compound & symmetry & functional & ΔE_mix vs. C2 Cd2Sn2As3Sb and C2 Zn2Sn2As3Sb [meV per atom] \\
\hline
Sn4Cd3ZnAs6Sb2 & P1 & DFT (r2SCAN) & 6.217 \\